Computed values

| formula | space group | system | theory | result |
|---|---|---|---|---|
| W7MoSe16 | P-6m2 | Fe on W's site, site 3k at 0.83 0.17 0.5, in the growth that favours it most | r²SCAN+rVV10 with HSE06 band edges | ΔHf (EF = E_VBM + Eg/2) 1.67 eV |
| Ba2Se3Zn | Pnma, no. 62 | (001) face, outermost layer Zn, subsurface Se, from the bulk band edges | HSE06 | ionization potential 5.75 eV |